DFT results

| Formula | Symmetry | Case | Method | Remark | Mean electron effective mass [m_e] |
|---|---|---|---|---|---|
| Rb3RhH6 | Fm-3m | - | HSEsol | - | 0.52 |
| Sc2S2Se | Immm | +1.5% shear deformation between [001] and [100] | DFT (PBEsol) | - | 0.42 |
| KNiO6I | P312 | -1.2% [0001] uniaxial strain | DFT (PBEsol) | doubtful | 3.31 |
| LiAlSe2 | I-42d | -1.6% [100] uniaxial strain | HSE06 hybrid DFT | - | 0.38 |
| Sc2Ge2O7 | C2/c | on the lattice of Al2Ge2O7 | r2SCAN meta-GGA | - | 0.57 |
| ScGaBr6 | Fm-3m | fixed YGaBr6 cell | LAK | - | 0.25 |
| BaSrTe2O8 | P-3m1 | - | HSE06 hybrid DFT | - | 0.52 |
| HfTiNi2Si2 | R3m | -1% biaxial strain in the (0001) plane | DFT (PBEsol) | - | 0.72 |